formula, system, functional, remark, "EB(Ge 3d5/2) (adsorbate-free surface E_vac = 0, calibrated to one experimental line) [eV]", Ge 3d5/2 binding energy shift relative to the substrate peak [eV], initial-state term of ΔEB(Ge 3d5/2) relative to the substrate line [eV], final-state contribution to the Ge 3d5/2 core-level shift relative to the substrate peak [eV]
p(2×2) asymmetric-dimer phase of clean Si0.5Ge0.5(100), "surface Ge atom (bonded to 3 Si, and to Ga of the adsorbate; 0.3 Å below the adsorbate-free surface's top heavy atom) beside reacted GaEt3 (split into C4H10Ga (on Ge) and C2H5 (on Si)), coverage 0.82 per nm²", r2SCAN ΔSCF on r2SCAN+rVV10 geometries, "its lab check passed, but had no case like this; one random arrangement of the alloy; a 3p hole stands in for the 3d one; other products may be lower", 33.79, -0.12, -0.19, 0.07